Computed values

Calculations on trirutile WNbLiO₆ with DFT-LDA yield a harmonic mean of the directional hole effective masses of 2.558 m0. Experiment gives TaC (Fm-3m) a C44 of 153 GPa (B1, single crystal, ultrasonics), a Poisson's ratio of 0.24 (face centered cubic) and a Debye temperature of 616 K (NaCl type, calorimetric). With WC, we obtain for rock-salt TaC (space group Fm-3m) an elastic stiffness constant C44 of 183.4 GPa, a Voigt-Reuss-Hill Poisson ratio ν_VRH of 0.227, a v_L (polycrystal) of 6.687 km/s, a transverse sound velocity v_t of the polycrystalline aggregate of 3.974 km/s and a Θ_D (elastic) of 589.1 K. With r2SCAN+D3(BJ), we obtain for CdPO₂F (space group P2₁/m, No. 11) a harmonic mean of the directional hole effective masses of 1.448 m0. Calculations on IrMn₄Ta₅ (space group P4/mmm, No. 123) (uniaxial strain ε = +2.4% along [110]) with r2SCAN meta-GGA yield an a-axis lattice constant of 3.075 Å, a unit-cell parameter c of 15.47 Å, a ρ_calc of 14.95 g/cm³, a mean nearest-neighbour distance of 2.624 Å, a smallest first-neighbour distance of iridium of 2.750 Å and a longest Ir bond length in the first coordination shell of 3.169 Å. With PBEsol+DMFT, we obtain for Co3Ni (space group P63/mmc) a largest long-lived d-shell local moment in the paramagnetic state of 0.850 μ_B, a maximum short-time (τ = 0) d-shell moment of 1.624 μ_B and a quasi-particle mass in units of the bare band mass of 2.340. With r2SCAN meta-GGA, we obtain for Sc₂MgSe₄ (space group P4̄2m, No. 111) (remark: doubtful) a harmonic mean of the directional hole effective masses of 2.041 m0. With SCAN, we obtain for CuRuMg₂ (space group P4/mmm, No. 123) an electronic DOS in a window of about ±0.2 eV centered on the Fermi energy of 0.434 states/eV per atom and a ⟨v_F⟩ of 4.820 10⁵ m/s. Calculations on FeMn (space group P6̄m2, No. 187) (P6̄m2-type order, 64% pairs of dissimilar atoms) with DFT (PBEsol) (remark: doubtful) yield a volume per atom of 10.2 Å3/atom. Calculations on NiLaSb (space group P6₃/mmc, No. 194) ((101̄0) plane strained biaxially by +1.2%) with DFT (PBEsol) yield a calculated energy band gap of 0.00 eV. Calculations on Al₅Cu₃NiRh (space group P4mm, No. 99) with r2SCAN+SOC yield an electronic DOS in a window of about ±0.2 eV centered on the Fermi energy of 0.297 states/eV per atom. In experiments on Mg2InSbO6 (rhombohedral Mg3TeO6 type, R-3), the density is 5.43 g/cm³ (X-ray density). Calculations on Mg2InSbO6 (space group R3) with r2SCAN meta-GGA yield an a-axis lattice constant of 5.245 Å, a unit-cell parameter c of 14.09 Å, a ρ_calc of 5.655 g/cm³ and a mean nearest-neighbour distance of 2.014 Å. With r2SCAN+rVV10, we obtain for Nb8Re (space group I4/mmm) an electronic DOS in a window of about ±0.2 eV centered on the Fermi energy of 1.075 states/eV per atom. Calculations on PdPt₃Te₈ (space group R3̄m, No. 166) with BEEF-vdW yield an enthalpy of formation of -0.31 eV atom⁻¹. With r2SCAN+D3(BJ)-ATM, we obtain for SnAlRu₃Y (space group P6₃/mmc, No. 194) ((0001) plane strained biaxially by +3.6%) an electronic DOS in a window of about ±0.4 eV centered on the Fermi energy of 1.036 states/eV per atom, a strain energy of 35.83 meV per atom and a mean in-plane stress σ_∥ (positive = tensile) of 8.206 GPa. Calculations on ordered Cd₀.₂₅Hg₀.₂₅Zn₀.₅S (space group Ama2, No. 40) with HSE06 hybrid DFT yield an enthalpy of formation of -0.69 eV atom⁻¹. Calculations on ZnPb₄SeTe₄ (space group Cm, No. 8) with r2SCAN meta-GGA yield an enthalpy of formation of -0.48 eV atom⁻¹. With HSE06 hybrid DFT, we obtain for SnZn₂As₃ (space group Cm, No. 8) a calculated energy band gap of 0.00 eV. Calculations on In₃YLa₂S₆ (space group C2/m, No. 12) ((010) plane strained biaxially by +2.25%) with PET-OMat-S (machine-learned potential) yield a volume per atom of 29.0 Å3/atom. With SevenNet-0 (machine-learned potential), we obtain for RuMn₅ (space group Amm2, No. 38) a volume per atom of 11.3 Å3/atom. Calculations on CuUBa₂O₆ (space group Fm3̄m, No. 225) with optB88-vdW+U yield an electronic DOS in a window of about ±0.2 eV centered on the Fermi energy of 0.798 states/eV per atom. With r2SCAN meta-GGA, we obtain for Co₅IrMo₂ (space group Amm2, No. 38) an enthalpy of formation of 0.01 eV atom⁻¹. Calculations on IrRh₃ (space group P6₃/mmc, No. 194) with DFT (PBEsol) (remark: doubtful) yield an electronic DOS in a window of about ±0.2 eV centered on the Fermi energy of 1.479 states/eV per atom. Calculations on rhombohedral S (space group R-3) (at 8 GPa) with DSH yield a calculated minimum direct band gap of 2.728 eV. Calculations on Pt₄Ru₄Mo₄W₃Ta (space group Immm, No. 71) ((001) plane strained biaxially by -4.5%) with DFT (PBEsol) yield a volume per atom of 14.1 Å3/atom.